crystal, case, theory, average iron–phosphorus bond length [Å], average iron–carbon bond length [Å], shortest intermolecular d(H···H) [Å], shortest intermolecular d(P···H) [Å], shortest intermolecular d(C···C) [Å]
solid Fe(C5H4tBu)(P5), "molecular crystal, space group Pnma, 12 formula units per primitive cell", rev-vdW-DF2, 2.366, 2.082, 2.16, 2.88, 3.32